At the optB88-vdW level, a neutral calcium antisite on the barium site in Ba<sub>2</sub>Sr<sub>2</sub>Ca<sub>3</sub> (R-3m) (28-atom cell) shows a density of states within about 0.4 eV of the Fermi level of 1.405 states/eV per atom.
At the r2SCAN level, In<sub>3</sub>AlN<sub>2</sub>As<sub>2</sub> (Pm) shows a density of states within about 0.4 eV of the Fermi level of 0.057 states/eV per atom.